When CdS3Zn2 (P3m1, trigonal) (+1.6% biaxial strain in (0001), no Poisson relaxation) is calculated with HSE06@PBE, the calculated direct band gap is 2.463 eV. We ran optB88-vdW on AsPTe3 (C2/m, monoclinic) and found that its calculated direct band gap is 0.383 eV. We ran LDA+SOC on Cd2Ga2O5 (P-3m1, trigonal) (P = 6 GPa) and found that its calculated direct band gap is 0.868 eV. We ran HSE06@PBE on ordered Sn0.75Ge0.25O2 (Immm, orthorhombic) (under biaxial strain of +1.5% in the (100) plane) and found that its calculated direct band gap is 2.643 eV.